Computed values

Formula & Space group & Method & Elastic constant C33 [GPa] & Elastic constant C44 [GPa] & Poisson's ratio (Hill average) & Longitudinal speed of sound in a polycrystal [km/s] & Transverse speed of sound in a polycrystal [km/s] & Elastic Debye temperature [K] \\
\hline
ordered Cs0.5Na0.5F & R-3m & revPBE & 48.64 & 14.97 & 0.299 & 3.401 & 1.819 & 219.4 \\